Calculated properties

crystal & system & method & remark & result \\
\hline
substrate-free Hf$_{0.5}$Zr$_{0.5}$O$_{2}$ film 5 cation layers thick, cut parallel to the (111) plane of the monoclinic P21/c crystal & Hf and Zr in alternate planes, with 4 H2O taken up on each face per 49 Å² cell & r²SCAN on r²SCAN+rVV10 geometries & not checked against measurements & E$_{form}$ from bulk monoclinic P21/c and free molecular H$_{2}$O at 0 K -58.9 meV per cation \\
free-standing (111) slab of nonpolar orthorhombic (Pbcn) ZrO$_{2}$ with 5 cation layers & indexed on a 5.0 × 5.6 × 5.2 Å cell, with 2 H2O taken up on each face per 48 Å² cell & one-shot HSE06 on r²SCAN+rVV10 orbitals and geometries & not checked against measurements; the Pbcn crystal isn't quite a minimum; it may have no barrier to the lower form; only metastable & E$_{form}$ from bulk monoclinic P21/c and free molecular H$_{2}$O at 0 K 174.8 meV per cation \\
freestanding (112)-oriented tetragonal HfO$_{2}$ (P42/nmc) thin film with a thickness of 8 cation layers & indexed on a 3.6 × 3.6 × 5.2 Å cell, with 4 H2O taken up on each face per 36 Å² cell & r²SCAN+rVV10 & not checked against measurements; it may have no barrier to the lower form; only metastable & E$_{form}$ from bulk monoclinic P21/c and free molecular H$_{2}$O at 0 K -30.0 meV per cation; E − E$_{min}$ (E$_{min}$: lowest energy found for this film) 118 meV per cation \\